DFT results

When ordered Si0.5Sn0.5 (space group Pmma) (-3.6% biaxial strain in the (100) plane, other dimensions held) is calculated with PBEsol, the elastic strain energy is 36.85 meV per atom and the average in-plane normal stress (+ tensile, − compressive) is -6.325 GPa. When TiSiO4 (space group P2) (+3% biaxial strain in the (010) plane, other dimensions held) is calculated with rigid-ion Morse (force field), the elastic strain energy is 6.261 meV per atom and the average in-plane normal stress (+ tensile, − compressive) is 2.399 GPa. We ran MACE-MPA-0+D3(BJ) (machine-learned potential) on MgZn5O6 (space group Cm) (-0.75% biaxial strain in the (001) plane) and found that its elastic strain energy is 0.704 meV per atom and its average in-plane normal stress (+ tensile, − compressive) is -1.250 GPa. We ran PBE+D3(BJ) on Ti5AlI2 (space group I4/mmm) (-2% uniaxial strain along [001]) and found that its elastic strain energy is 1.626 meV per atom and its uniaxial stress σ (positive in tension) is -1.033 GPa. We ran PBE on CoPt3Si8 (space group Cmmm) (+3% uniaxial strain along [001]) (remark: doubtful) and found that its elastic strain energy is 5.054 meV per atom. When ordered Na0.5Li0.5VSe2 (space group P2/m) (+0.75% uniaxial strain along [001]) is calculated with MACE-MPA-0 (machine-learned potential), the elastic strain energy is 0.182 meV per atom and the uniaxial stress σ (positive in tension) is 0.388 GPa. When 3C-SiC (space group F-43m) (-2% biaxial strain in the (001) plane) is calculated with PBE, the elastic strain energy is 11.78 meV per atom and the average in-plane normal stress (+ tensile, − compressive) is -9.311 GPa. When ordered Cd0.75Zn0.25S0.25Se0.75 (space group Cm) (+1% biaxial strain in the (001) plane) is calculated with PET-OMAD-S (machine-learned potential), the elastic strain energy is 1.079 meV per atom and the average in-plane normal stress (+ tensile, − compressive) is 0.681 GPa.